First-principles data

Sr2Cu6P5 (I4/mmm), As substituting for P (site 3 of 3), 10% As / LDA / DOS within ~0.4 eV of E_F 0.212 states/eV per atom
HfZr3CN3 (P3m1), fluorine incorporated on the carbon sublattice (F_{C}), 1 in 4 / optB88-vdW / DOS within ~0.4 eV of E_F 0.275 states/eV per atom
Fe2PtNi9 (Cmmm), aluminum incorporated on the nickel sublattice (Al_{Ni}) (site 4 of 4), 11.1% Al / PBEsol (remark: doubtful) / DOS within ~0.4 eV of E_F 1.053 states/eV per atom / net spin magnetisation per cell 9.459 μ_B / maximum local spin moment 2.685 μ_B
Ti2CN (P4/mmm) / AM05 / DOS within ~0.4 eV of E_F 0.307 states/eV per atom / mixing energy relative to TiN and TiC in the Fm-3m structure -35.23 meV per atom
SnGe (R-3m), gallium incorporated on the tin sublattice (Ga_{Sn}), 1 in 14 / PBEsol / DOS within ~0.4 eV of E_F 0.152 states/eV per atom
Mo (Im-3m), Pb substituting for Mo, 1.85% Pb / PBE / DOS within ~0.4 eV of E_F 0.635 states/eV per atom
Ta3NbS8 (C2/m) / PBE+D3(BJ) / DOS within ~0.4 eV of E_F 0.446 states/eV per atom
W2CSi (P63/mmc), neutral Si vacancy, 32-atom cell / PBE / DOS within ~0.4 eV of E_F 0.472 states/eV per atom
YSc5N6 (P-3m1), oxygen incorporated on the nitrogen sublattice (O_{N}) (site 3 of 3), 16.7% O / PBE / DOS within ~0.4 eV of E_F 0.151 states/eV per atom
TiPt3SSe7 (Pm) / PBE+D3(BJ) (remark: doubtful: it relaxed to a cell whose proportions differ from the given one's by over 8%) / DOS within ~0.4 eV of E_F 0.260 states/eV per atom
Si4GeC3 (P-43m) / r²SCAN / DOS within ~0.4 eV of E_F 0.090 states/eV per atom
Y3ScCu4 (Im-3m) / revPBE / DOS within ~0.4 eV of E_F 0.766 states/eV per atom
RuPtCu2Al8 (C222), neutral aluminum vacancy (V_{Al}) (next to 11 Al, 2 Cu, 1 Pt and 1 Ru), 36-atom cell / PBE / DOS within ~0.4 eV of E_F 0.406 states/eV per atom
NbWTe2S2, ultrathin sheet / r²SCAN (remark: doubtful) / DOS within ~0.4 eV of E_F 0.478 states/eV per atom
epsilon-Fe3N, oxygen incorporated on the nitrogen sublattice (O_{N}), 1 in 6 / PBE / DOS within ~0.4 eV of E_F 0.872 states/eV per atom / spin polarisation near the Fermi level -41.37 % / net spin magnetisation per cell 38.01 μ_B / maximum local spin moment 2.403 μ_B
TaPt3S8, ultrathin sheet / WC (remark: doubtful) / DOS within ~0.4 eV of E_F 0.272 states/eV per atom